formula; symmetry; case; theory; remark; result
C40 TiSi₂; -; +2% biaxial strain in the (10-10) plane, other dimensions held; r2SCAN; -; "average nearest-neighbour interatomic distance 2.607 Å; d_min(Si–first shell) 2.595 Å; maximum distance from Si to its first-shell neighbors 2.812 Å"
SnGe; Amm2; -1.5% uniaxial strain along [100], other dimensions held; r2SCAN; -; "average nearest-neighbour interatomic distance 2.720 Å; d_min(Sn–first shell) 2.744 Å; maximum distance from Sn to its first-shell neighbors 3.509 Å"
SbTeSe₄; C2/c, monoclinic; +1.5% biaxial strain in the (001) plane, other dimensions held; r2SCAN+D3(BJ); -; "average nearest-neighbour interatomic distance 2.801 Å; d_min(Te–first shell) 2.802 Å; maximum distance from Te to its first-shell neighbors 2.836 Å"
PdSe2; Pa-3; +1.8% shear strain between [110] and [001]; r2SCAN; -; "average nearest-neighbour interatomic distance 2.464 Å; d_min(Pd–first shell) 2.604 Å; maximum distance from Pd to its first-shell neighbors 2.631 Å"
Pb₂CoVO₆; Fm3̄m, cubic; on the lattice of Pb2CoNbO6; r2SCAN; doubtful: the cells may be in different spin or electronic states, so their differences needn't come from the stated change; average nearest-neighbour interatomic distance 2.084 Å
Ga3PAs2; I-4m2; on the lattice of In3PAs2; r2SCAN; -; "average nearest-neighbour interatomic distance 2.607 Å; avg. NN distance at the Ga site (4 neighbors) 2.616 Å"
zinc-blende CdTe; F-43m; +4.5% shear strain between [001] and [110]; HSE06; -; "average nearest-neighbour interatomic distance 2.829 Å; d_min(Te–first shell) 2.829 Å; maximum distance from Te to its first-shell neighbors 2.857 Å"
Nb₂W₅; R3̄m, rhombohedral; +2% biaxial strain in the (11-20) plane, other dimensions held; r2SCAN; -; "average nearest-neighbour interatomic distance 2.768 Å; d_min(Nb–first shell) 2.792 Å; maximum distance from Nb to its first-shell neighbors 2.892 Å"
SnSi4; I41/amd; on the lattice of GeSi4; r2SCAN; -; "average nearest-neighbour interatomic distance 2.340 Å; avg. NN distance at the Sn site (4 neighbors) 2.477 Å"
Mn₂FeCo₄Ni₅; Pmm2, orthorhombic; +3% biaxial strain in the (001) plane, other dimensions held; PBEsol; -; "average nearest-neighbour interatomic distance 2.475 Å; d_min(Ni–first shell) 2.471 Å; maximum distance from Ni to its first-shell neighbors 2.549 Å"
CsKLiSb; P2₁/m, monoclinic; on the lattice of CsRbLiSb; PBEsol; -; "average nearest-neighbour interatomic distance 3.208 Å; avg. NN distance at the K site (14 neighbors) 4.064 Å"
Ti₃Ta₂NbGe₄; Amm2, orthorhombic; +2% biaxial strain in the (001) plane, other dimensions held; r2SCAN; -; "average nearest-neighbour interatomic distance 2.606 Å; d_min(Nb–first shell) 2.643 Å; maximum distance from Nb to its first-shell neighbors 2.770 Å"
VO₂; Fm3̄m, cubic; on the lattice of WO2; r2SCAN; -; "average nearest-neighbour interatomic distance 2.130 Å; avg. NN distance at the V site (8 neighbors) 2.130 Å"
PbO; Cmce, orthorhombic; on the lattice of SnO; r2SCAN+rVV10; -; "average nearest-neighbour interatomic distance 2.254 Å; avg. NN distance at the Pb site (4 neighbors) 2.335 Å"
Rb₂TeCl₄Br₂; I4/mmm, tetragonal; +1.6% uniaxial strain along [110], other dimensions held; HSE06; -; "average nearest-neighbour interatomic distance 2.845 Å; d_min(Te–first shell) 2.533 Å; maximum distance from Te to its first-shell neighbors 2.699 Å"
Y₂S₃; Fddd, orthorhombic; +2% biaxial strain in the (001) plane, other dimensions held; r2SCAN; -; "average nearest-neighbour interatomic distance 2.736 Å; d_min(Y–first shell) 2.732 Å; maximum distance from Y to its first-shell neighbors 2.837 Å"
MgPt2; Fd-3m; on the lattice of MgNi2; r2SCAN; -; "average nearest-neighbour interatomic distance 2.519 Å; avg. NN distance at the Pt site (6 neighbors) 2.382 Å"
Pd2Se3; R-3m; on the lattice of Pd2Te3; r2SCAN+rVV10; -; "average nearest-neighbour interatomic distance 2.590 Å; mean distance between the Se site and its first-shell neighbors 2.653 Å"
Cs₃In₃As₂; R3̄m, rhombohedral; on the lattice of Cs3Li3As2; r2SCAN; -; "average nearest-neighbour interatomic distance 3.112 Å; avg. NN distance at the In site (2 neighbors) 2.862 Å"
Ca2ScTaO6; P4/mmm; on the lattice of Sr2ScTaO6; r2SCAN; -; "average nearest-neighbour interatomic distance 2.128 Å; avg. NN distance at the Ca site (12 neighbors) 2.887 Å"
Y₆IrO₁₂; R3̄, rhombohedral; +4.5% uniaxial strain along [0001], other dimensions held; r2SCAN; -; "average nearest-neighbour interatomic distance 2.117 Å; d_min(O–first shell) 1.970 Å; maximum distance from O to its first-shell neighbors 2.336 Å"
Sr₅N₂Se₂; C2/m, monoclinic; +3% biaxial strain in the (001) plane, other dimensions held; HSE06; -; "average nearest-neighbour interatomic distance 2.724 Å; d_min(Se–first shell) 3.133 Å; maximum distance from Se to its first-shell neighbors 3.301 Å"
C₆H₈N₂O₂; P2₁/c, monoclinic; +2.4% biaxial strain in the (001) plane, other dimensions held; r2SCAN+D3(BJ); -; "average nearest-neighbour interatomic distance 1.163 Å; d_min(N–first shell) 1.286 Å; maximum distance from N to its first-shell neighbors 1.372 Å"
RuAl₂; I4/mmm, tetragonal; +1% uniaxial strain along [001], other dimensions held; r2SCAN; -; "average nearest-neighbour interatomic distance 2.588 Å; d_min(Al–first shell) 2.588 Å; maximum distance from Al to its first-shell neighbors 3.121 Å"